Pb2SeSO6, sheet
functional: MACE-MPA-0 (machine-learned potential)
remark: doubtful: the cell and its end members may not have kept one structure
mixing enthalpy ΔH_mix with respect to PbSeO3 and PbSO3 in the same 2D structure: 1.759 meV/atom